Computed values

Calculations on RbSe2Yb (R-3m) ((0001) in-plane biaxial strain of -0.5%) with PBEsol (remark: 4f levels left out) yield a calculated smallest direct gap of 2.556 eV.